Calculated properties

Formula  Space group  System  Theory  Remark  Result
Y3Tl5  Cmcm, #63  r2SCAN-optimized geometry with lattice parameters b < a < c  r2SCAN  -  Sharvin conductance per unit area through the (111) plane 0.315 ×10¹⁵ S/m²
ZrNiGa  P-62m  r2SCAN structure  r2SCAN  -  Sharvin conductance per unit area through the (0001) plane 0.573 ×10¹⁵ S/m²; Sharvin conductance per unit area through the (10-10) plane 0.0843 ×10¹⁵ S/m²; Sharvin conductance per unit area through the (11-20) plane 0.0853 ×10¹⁵ S/m²; Sharvin conductance per unit area through the (10-11) plane 0.495 ×10¹⁵ S/m²
orthorhombic NiSi  Pnma, #62  r2SCAN-optimized geometry with lattice parameters b < a < c  PBEsol  -  Sharvin conductance per unit area through the (001) plane 0.514 ×10¹⁵ S/m²; Sharvin conductance per unit area through the (100) plane 0.648 ×10¹⁵ S/m²; Sharvin conductance per unit area through the (010) plane 0.573 ×10¹⁵ S/m²; Sharvin conductance per unit area through the (110) plane 0.617 ×10¹⁵ S/m²; Sharvin conductance per unit area through the (101) plane 0.632 ×10¹⁵ S/m²; Sharvin conductance per unit area through the (011) plane 0.570 ×10¹⁵ S/m²
CaNiH3  Pm-3m  r2SCAN structure  r2SCAN  -  Sharvin conductance per unit area through the (001) plane 0.447 ×10¹⁵ S/m²; Sharvin conductance per unit area through the (110) plane 0.560 ×10¹⁵ S/m²; Sharvin conductance per unit area through the (111) plane 0.614 ×10¹⁵ S/m²
Mg3Ir  P63cm, #185  r2SCAN lattice parameters and atomic positions  PBEsol  -  Sharvin conductance per unit area through the (0001) plane 0.429 ×10¹⁵ S/m²; Sharvin conductance per unit area through the (10-10) plane 0.417 ×10¹⁵ S/m²; Sharvin conductance per unit area through the (11-20) plane 0.421 ×10¹⁵ S/m²; Sharvin conductance per unit area through the (10-11) plane 0.465 ×10¹⁵ S/m²
Ta2Co  I4/mcm, #140  r2SCAN lattice parameters and atomic positions  HSE06  -  Sharvin conductance per unit area through the (001) plane 0.559 ×10¹⁵ S/m²; Sharvin conductance per unit area through the (100) plane 0.576 ×10¹⁵ S/m²; Sharvin conductance per unit area through the (110) plane 0.587 ×10¹⁵ S/m²; Sharvin conductance per unit area through the (101) plane 0.580 ×10¹⁵ S/m²; Sharvin conductance per unit area through the (111) plane 0.596 ×10¹⁵ S/m²
Li2AgIn  F-43m  -  TASK  not checked against measurements  Sharvin conductance per unit area through the (001) plane 0.771 ×10¹⁵ S/m²; Sharvin conductance per unit area through the (110) plane 0.748 ×10¹⁵ S/m²; Sharvin conductance per unit area through the (111) plane 0.770 ×10¹⁵ S/m²; orientation-averaged ballistic conductance per unit area 0.762 ×10¹⁵ S/m²
HfRuGe  P-62m, #189  r2SCAN lattice parameters and atomic positions  LAK  -  Sharvin conductance per unit area through the (0001) plane 0.757 ×10¹⁵ S/m²; Sharvin conductance per unit area through the (10-10) plane 0.180 ×10¹⁵ S/m²; Sharvin conductance per unit area through the (11-20) plane 0.177 ×10¹⁵ S/m²; Sharvin conductance per unit area through the (10-11) plane 0.654 ×10¹⁵ S/m²
LaTiGe3  P63/mmc, #194  r2SCAN lattice parameters and atomic positions  LAK  -  Sharvin conductance per unit area through the (0001) plane 0.243 ×10¹⁵ S/m²; Sharvin conductance per unit area through the (10-10) plane 0.230 ×10¹⁵ S/m²; Sharvin conductance per unit area through the (11-20) plane 0.233 ×10¹⁵ S/m²; Sharvin conductance per unit area through the (10-11) plane 0.227 ×10¹⁵ S/m²
BaAl2Ge2  Pnma  r2SCAN structure, axes b < a < c  LAK  its Fermi surface is small, so slight doping could change this greatly  Sharvin conductance per unit area through the (001) plane 0.00939 ×10¹⁵ S/m²; Sharvin conductance per unit area through the (100) plane 0.0151 ×10¹⁵ S/m²; Sharvin conductance per unit area through the (010) plane 0.0253 ×10¹⁵ S/m²; Sharvin conductance per unit area through the (110) plane 0.0241 ×10¹⁵ S/m²; Sharvin conductance per unit area through the (101) plane 0.0134 ×10¹⁵ S/m²; Sharvin conductance per unit area through the (011) plane 0.0239 ×10¹⁵ S/m²
YZn3  Pnma, #62  r2SCAN-optimized geometry with lattice parameters b < a < c  HSE06  -  Sharvin conductance per unit area through the (001) plane 0.318 ×10¹⁵ S/m²; Sharvin conductance per unit area through the (100) plane 0.418 ×10¹⁵ S/m²; Sharvin conductance per unit area through the (010) plane 0.483 ×10¹⁵ S/m²; Sharvin conductance per unit area through the (110) plane 0.466 ×10¹⁵ S/m²; Sharvin conductance per unit area through the (101) plane 0.426 ×10¹⁵ S/m²; Sharvin conductance per unit area through the (011) plane 0.469 ×10¹⁵ S/m²
CaNiIn4  Cmcm, #63  r²SCAN geometry, a < c < b setting  PBEsol  -  Sharvin conductance per unit area through the (111) plane 0.523 ×10¹⁵ S/m²
Lu5Pb3  P63/mcm  r2SCAN structure  HSE06  -  Sharvin conductance per unit area through the (0001) plane 0.214 ×10¹⁵ S/m²; Sharvin conductance per unit area through the (10-10) plane 0.156 ×10¹⁵ S/m²; Sharvin conductance per unit area through the (11-20) plane 0.159 ×10¹⁵ S/m²; Sharvin conductance per unit area through the (10-11) plane 0.196 ×10¹⁵ S/m²
body-centered cubic W  -  -  TASK  not checked against measurements  Sharvin conductance per unit area through the (001) plane 0.862 ×10¹⁵ S/m²; Sharvin conductance per unit area through the (110) plane 0.779 ×10¹⁵ S/m²; Sharvin conductance per unit area through the (111) plane 0.820 ×10¹⁵ S/m²; orientation-averaged ballistic conductance per unit area 0.821 ×10¹⁵ S/m²
D024 ZrPd3  P63/mmc, #194  r2SCAN lattice parameters and atomic positions  HSE06  -  Sharvin conductance per unit area through the (0001) plane 0.288 ×10¹⁵ S/m²; Sharvin conductance per unit area through the (10-10) plane 0.202 ×10¹⁵ S/m²; Sharvin conductance per unit area through the (11-20) plane 0.200 ×10¹⁵ S/m²; Sharvin conductance per unit area through the (10-11) plane 0.212 ×10¹⁵ S/m²
ScRu3C  Pm-3m  -  r²SCAN with spin–orbit coupling  not checked against measurements  Sharvin conductance per unit area through the (001) plane 0.611 ×10¹⁵ S/m²; Sharvin conductance per unit area through the (110) plane 0.554 ×10¹⁵ S/m²; Sharvin conductance per unit area through the (111) plane 0.557 ×10¹⁵ S/m²; orientation-averaged ballistic conductance per unit area 0.572 ×10¹⁵ S/m²